{"formula": "the reaction NH* → H* + N* on Al-terminated θ-CuAl2(001)", "xc": "harmonic transition-state theory on r²SCAN+rVV10//rev-vdW-DF2", "remark": "the same calculation in rev-vdW-DF2 missed its lab check on barriers", "base-10 logarithm of the forward reaction rate constant in s⁻¹ at 200 °C": -6.5, "base-10 logarithm of the forward reaction rate constant in s⁻¹ at 300 °C": -3.0, "base-10 logarithm of the forward reaction rate constant in s⁻¹ at 400 °C": -0.6, "log10 of the reverse reaction rate per site in s⁻¹ at unit coverages and 300 °C": 2.3}
{"formula": "OH adsorbed on Ir(111) precovered with 7.8 O per nm²", "case": "1.03 nm² cell", "xc": "optB88-vdW//rev-vdW-DF2", "remark": "the same calculation in rev-vdW-DF2 missed its lab check on clean surfaces", "formation energy with H2O(g) and H2(g) as reference states [eV]": 0.59, "change in adsorption energy relative to the clean surface (positive = weaker binding) [eV]": 0.41}
{"formula": "Si0.5Ge0.5(100)-(2×1) slab with every dimer atom bonded to a single H", "case": "etch step (*Ge)2(*SiH)GeF + HF(g) + H2O(g) → (*Ge)2GeF2 + *SiH2 + H2O(g) (HF breaking the Ge-Si dimer bond, with H2O as the proton's relay), periodic surface cell, 1.22 nm² in area", "xc": "r²SCAN+rVV10", "remark": "this method missed its lab check on barriers; one random arrangement of the alloy", "barrier height measured from the adsorbed state [eV]": 1.48, "ETS relative to the separated reactants [eV]": 0.48, "reverse activation barrier relative to the adsorbed products [eV]": 1.63}
{"formula": "a-SiO2 slab with 4.1 surface OH per nm²", "case": "bis(ethylcyclopentadienyl)ruthenium adsorbed on a full inhibitor layer of HCOOH (bound by HCOOH + OH* → CHO2* + H2O; 4.1 per nm²), less one molecule per cell,, 1.45 nm² of surface per supercell", "xc": "optB88-vdW//r²SCAN+rVV10", "remark": "not checked against measurements; one patch of a glass that a learned potential made; the slab has a lower form", "E_ads of the molecule (negative = bound) [eV]": -1.03}
{"formula": "amorphous InGaZnO4", "case": "O atom (bonded to 1 In, 1 Ga and 1 Zn; 3.18 Å from the defect) at an O vacancy (charge 0; the missing O was bonded to 2 Ga and 1 Zn; nearest metals Ga at 1.6 Å, Zn at 1.6 Å, Ga at 1.7 Å, Zn at 3.1 Å and In at 3.3 Å)", "xc": "r2SCAN", "remark": "such values missed their lab check; a learned potential made the glass", "oxygen-17 quadrupolar coupling C_Q [MHz]": 5.60, "η (EFG)": 0.80}
{"formula": "gaseous AsH(OMe)", "case": "name: hydrido(methoxo)arsenic", "xc": "ωB97M-V//ωB97X-D3(BJ)", "As 4p contribution to the orbital occupied by the extra electron at the optimized anion geometry [%]": 93, "RMS orbital radius of the additional electron in the relaxed negative ion [Å]": 1.8}
{"formula": "gas-phase reaction Rh(EtCp)(cod) + H2 → RhH(cod) + EtCpH", "case": "cod: 1,5-cyclooctadiene", "xc": "transition-state theory on ωB97M(2)//PBE0-D3(BJ)", "remark": "not checked against measurements; the saddle lies below the separated products; far from the other functionals; oxidative addition wasn't searched", "log10(k_obs/s⁻¹) under pseudo-first-order conditions, 100 Pa co-reactant, 200 °C": -16.0, "log10(k_obs/s⁻¹) under pseudo-first-order conditions, 100 Pa co-reactant, 300 °C": -12.1, "log10(k_obs/s⁻¹) under pseudo-first-order conditions, 100 Pa co-reactant, 400 °C": -9.7}
{"formula": "an adlayer of MoCp on Mo(321)", "case": "1.11 nm² cell", "xc": "RPBE//rev-vdW-DF2", "remark": "not checked against measurements", "mean energy of formation per adsorbate from Mo(s), CH4(g) and H2(g) at 0.9 per nm² [eV]": 5.19, "mean energy of formation per adsorbate from Mo(s), CH4(g) and H2(g) at 1.8 per nm² [eV]": 5.23, "mean energy of formation per adsorbate from Mo(s), CH4(g) and H2(g) at 2.7 per nm² [eV]": 5.34, "mean energy of formation per adsorbate from Mo(s), CH4(g) and H2(g) at 3.6 per nm² [eV]": 5.89, "mean energy of formation per adsorbate from Mo(s), CH4(g) and H2(g) at 4.5 per nm² [eV]": 6.53, "mean energy of formation per adsorbate from Mo(s), CH4(g) and H2(g) at 6.3 per nm² [eV]": 7.62}